First-principles data

As2 Au1 Co2 Ni1 [P-62m] by DFT-LDA => calculated energy gap 0.00 eV
Cu1 Fe1 O1 Se1 [P3m1] by GGA-PBEsol (remark: not the ground state) => calculated energy gap 0.00 eV
RbSn2AsBr2 [P-6m2], +2.25% shear strain between [1-100] and [11-20] by HSE06 hybrid DFT (remark: doubtful: the step to a band edge, which was taken from another method's bands, may not hold here) => calculated energy gap 0.00 eV
C1 N2 Zr3 [Immm], uniaxially strained by -1% along [001] by GGA-PBEsol => calculated energy gap 0.00 eV
O8 Si3 Ti1 [P-6m2], P-6m2 ordered phase, 30% dissimilar pairs by r2SCAN meta-GGA => calculated energy gap 4.49 eV
C2 Si1 Ti1 [P3m1] by GGA-PBEsol => calculated energy gap 0.90 eV
Al4 Co1 Ni1 Pt2 [I4mm], biaxially strained by +1% in the (001) plane by GGA-PBEsol => calculated energy gap 0.00 eV
yttrium scandate (YScO3) [R-3c] by HSE06 hybrid DFT => calculated energy gap 5.44 eV; vs lab value: YScO3 (amorphous): band gap 6.0 eV (film)
Cu2 Ni1 Pt1 [C2/m], at a pressure of 1.5 GPa by GGA-PBE => calculated energy gap 0.00 eV
O6 Ru2 Sn1 Sr1 [P4/mmm], at a pressure of 8 GPa by r2SCAN meta-GGA => calculated energy gap 0.00 eV
ordered Hf0.25Zr0.75O2 [P-4m2], shear strain of +6.75% between the [001] and [110] directions by PBE0@PBE => calculated energy gap 6.89 eV
ordered LuIn0.5Ga0.5O3 [P-3m1] by GGA-PBE => calculated energy gap 1.05 eV